{"compound": "LuBiSe₃", "space_group": "#11", "method": "r2SCAN+rVV10", "formation energy [eV per atom]": -1.2}
{"compound": "Rb₂NaGdF₆", "space_group": "#87", "method": "DFT-HSE06", "calculated least direct gap [eV]": 8.45}
{"compound": "Na₂Li₄S₃", "space_group": "#129", "method": "r2SCAN+rVV10", "magnetic moment [μB per atom]": 0.0}
{"compound": "NiMnCl4", "space_group": "Imma", "method": "DFT-PBE", "volume [Å³ per atom]": 23}
{"compound": "BaB₂O₃F₂", "space_group": "#30", "method": "DFT-PBE", "volume [Å³ per atom]": 11}
{"compound": "CsBiKrF₆", "space_group": "#216", "method": "DFT-r2SCAN", "formation energy [eV per atom]": -2.1}
{"compound": "LiGd₂SbO₆", "space_group": "#14", "method": "DFT-PBE", "density [g/cm³]": 7.15, "energy above competing phases [meV/atom]": 27, "cohesive energy [eV/atom]": 5.62}
{"compound": "Ir₃Hg₂Zn", "space_group": "#123", "method": "DFT-r2SCAN", "density [g/cm³]": 18.21, "energy above competing phases [meV/atom]": 446, "cohesive energy [eV/atom]": 3.59, "states at Fermi level [per eV per atom]": 0.72}
{"compound": "BaMg₄GeAs₂", "space_group": "#123", "method": "r2SCAN+rVV10, from the elastic constants", "longitudinal sound speed of a polycrystal [km/s]": 4.50, "shear sound speed of a polycrystal [km/s]": 2.46, "Debye temperature from the elastic constants [K]": 269}
{"compound": "Li₂RhPb", "space_group": "#129", "method": "DFT-r2SCAN", "volume [Å³ per atom]": 17}
{"compound": "La₄BiO₄Br", "space_group": "#12", "method": "r2SCAN+rVV10", "density [g/cm³]": 6.79, "cohesive energy [eV/atom]": 6.41}
{"compound": "CsTaSe5", "space_group": "Cmc21", "method": "DFT-HSE06", "calculated band gap [eV]": 1.4}
{"compound": "Ta₄VO₄", "space_group": "#65", "method": "DFT-PBE", "density [g/cm³]": 12.47, "energy above competing phases [meV/atom]": 125, "cohesive energy [eV/atom]": 7.26, "states at Fermi level [per eV per atom]": 0.39}
{"compound": "NaBrF2", "space_group": "I-42d", "method": "DFT-r2SCAN", "magnetic moment [μB per atom]": 0.0}
{"compound": "orthorhombic perovskite strontium zirconium trioxide", "space_group": "#62", "method": "DFT-r2SCAN", "formation energy [eV per atom]": -3.6, "measured": "formation enthalpy -422.6 kcal/mol, or -3.665 eV/atom (298 K)"}
{"compound": "Y2TaReN6", "space_group": "C2", "method": "DFT-HSE06", "calculated least direct gap [eV]": 2.87}
{"compound": "Li7Lu3Cu2As6", "space_group": "P31m", "method": "DFT-r2SCAN", "formation energy [eV per atom]": -1.0}
{"compound": "Bi2BrCl", "space_group": "C2/m", "method": "r2SCAN+rVV10", "formation energy [eV per atom]": -0.6}
{"compound": "ThPdAl", "space_group": "P-62m", "method": "DFT-r2SCAN", "shear modulus [GPa]": 41.4, "Young's modulus [GPa]": 110}
{"compound": "monoclinic double perovskite La₂MnFeO₆", "method": "r2SCAN+U", "calculated band gap [eV]": 1.3}
{"compound": "Ta₂Fe₃Si", "space_group": "#194", "method": "DFT-r2SCAN", "density [g/cm³]": 11.71, "cohesive energy [eV/atom]": 6.14, "states at Fermi level [per eV per atom]": 0.978}
{"compound": "monoclinic indium digermanate", "method": "DFT-r2SCAN", "density [g/cm³]": 5.67, "energy above competing phases [meV/atom]": -5, "cohesive energy [eV/atom]": 4.79}
{"compound": "CsK₂Cd₃Sb₃", "space_group": "#193", "method": "r2SCAN+rVV10", "density [g/cm³]": 4.68, "energy above competing phases [meV/atom]": 39, "cohesive energy [eV/atom]": 2.15}
{"compound": "CaHg(SeO₃)₂", "space_group": "#14", "method": "DFT-r2SCAN", "density [g/cm³]": 5.14, "energy above competing phases [meV/atom]": 7, "cohesive energy [eV/atom]": 3.82}
{"compound": "TlGaSe₂ (thallium gallium selenide)", "space_group": "#140", "method": "r2SCAN+rVV10", "density [g/cm³]": 6.94, "energy above competing phases [meV/atom]": -81, "cohesive energy [eV/atom]": 3.37, "measured": "density 6.72 g/cm³ (TlSe type, high-pressure form II, directly measured density)"}
{"compound": "Ba2ZnAs2", "space_group": "Ibam", "system": "gap: G0W0, wavelength: 589, thickness: 500", "method": "DFT-r2SCAN", "calculated Kane energy of the transition across the least direct gap [eV]": 0.99}
{"compound": "NaInSn₂", "space_group": "#20", "method": "DFT-r2SCAN", "volume [Å³ per atom]": 30}
{"compound": "SrCu₂O₃", "space_group": "#65", "system": "u: 9.9, double counting: following, kelvin: 600", "method": "PBEsol+DMFT at 600 K with U = 9.9 eV, paramagnetic", "paramagnet's largest lasting local moment along one axis by DMFT [μB]": 0.8, "largest instantaneous local moment along one axis by DMFT [μB]": 0.93}
{"compound": "MgAl₂SiAs₄", "space_group": "#31", "method": "DFT-r2SCAN", "calculated band gap [eV]": 1.8}
{"compound": "LiCaN", "space_group": "#62", "method": "DFT-HSE06", "calculated least direct gap [eV]": 2.43}
{"compound": "YPtAl2", "space_group": "Cmcm", "method": "DFT-r2SCAN", "formation energy [eV per atom]": -1.1}
{"compound": "Cs₄NiO₂Br₃", "space_group": "#2", "method": "r2SCAN+U", "density [g/cm³]": 3.83, "energy above competing phases [meV/atom]": 14}